DFT results

r2SCAN meta-GGA predicts that a tantalum atom occupying a zirconium lattice site in orthorhombic ZrPbO3 (remark: a lower state may be missing; the spin is unsure; this charge state isn't settled) has a local moment on the Ta atom (charge -4, in its PAW sphere) of 0.11 μB.